Measurements on AgZn (phase not stated) find a formation enthalpy of -14.2 kJ/mol (298 K). LDA predicts that AgZn (R-3m) has an E$_{form}$ of -0.04 eV atom⁻¹.
GGA-PBE predicts that PbGe$_3$Si$_2$N$_8$ (Pm, #6) (-3.6% uniaxial strain along [010]) has an applied uniaxial stress (σ > 0 for tension) of -13.25 GPa.
PBE0@PBE predicts that Ga$_2$In$_2$SSe$_3$ (P3m1, #156) (+2% biaxial strain in the (0001) plane, other dimensions held) has a calculated lowest direct bandgap of 1.135 eV.
PBE+D3(BJ) gives MoNb$_3$S$_7$Se (P3m1, #156) (+1.5% biaxial strain in the (0001) plane) an average volume per atom of 19.1 Å3/atom.
MEAM (force field) gives Cu$_3$Pt (C2/m, #12) (-2.25% biaxial strain in the (100) plane) an average volume per atom of 12.5 Å3/atom.
PBE+D3(BJ) gives In$_8$Te$_2$Se$_3$S$_3$ (P3m1, #156) an E$_{form}$ of -0.45 eV atom⁻¹.
LDA predicts that SnSiGe2 (R3m) has an average volume per atom of 24.2 Å3/atom.
PBE+D3(BJ) gives an atomically thin sheet of CaI$_2$ (calcium iodide) a conduction-band effective mass of 0.73 m_0.
GGA-PBE predicts that Ga$_2$B$_3$N$_3$Sb$_2$ (Cm, #8) has a mass per unit volume of 5.594 g/cm³, a ⟨d$_{NN}$⟩ of 1.759 Å, a unit cell dimension a of 9.669 Å, a cell parameter along the b axis of 3.216 Å, a c of 8.770 Å and a ∠(a, c) of the conventional cell of 95.39 deg.
PBE+U gives InMn7O12 (C2/m) an average volume per atom of 10.7 Å3/atom.
Stillinger-Weber (force field) predicts that ZnHgS$_2$ (P3m1, #156) (-2% biaxial strain in the (0001) plane) has an energy relative to the unstrained structure of 7.356 meV atom⁻¹ and an avg. in-plane stress (+ = tension) of -2.548 GPa.
GGA-PBE predicts that PdPtFeMn (P4mm, #99) (on the lattice of MnFePtNi) has an electronic DOS in a window of about ±0.2 eV centered on the Fermi energy of 0.683 states/eV per atom, an average Fermi velocity of 4.163 10⁵ m/s, a spin polarization P close to the Fermi level of -29.06 % and a largest local magnetic moment (spin contribution) of 3.456 Bohr magnetons.
GGA-PBE predicts that an atomically thin sheet of FeSe (iron selenide) (remark: doubtful) has a unit cell dimension a of 3.678 Å, a ⟨d$_{NN}$⟩ of 2.304 Å, a separation of the outermost nuclei along the surface normal of 2.774 Å, a shortest Fe nearest-neighbour distance of 2.304 Å and a largest Fe–ligand distance in the first coordination shell of 2.601 Å.
HSE06 gives an atomically thin sheet of SnGeTe$_2$ (+4% biaxial strain in its plane) a calculated electronic band gap of 1.33 eV.
WC gives TiSiO$_4$ (titanium orthosilicate) (Cmmm, #65) a m$_h$* (harmonic average over directions) of 1.796 m_0.
LDA gives Ge$_2$BiSb$_3$S$_8$ (Cm, #8) (remark: doubtful: it includes the strain energy of another functional's geometry) an E$_{form}$ of -0.32 eV atom⁻¹.